r2SCAN+rVV10 predicts that cesium tetrachloroplatinate in P4/mmm has a ΔEf of -1.65 eV per atom.
r²SCAN gives MgV4Rh5 in P4/mmm a ΔEf of -0.43 eV per atom.
r²SCAN gives Bi2(O2)F6 in P21/c a ΔEf of -2.00 eV per atom.
r²SCAN gives Zr5Rh3 in P63/mcm a ΔEf of -0.64 eV per atom.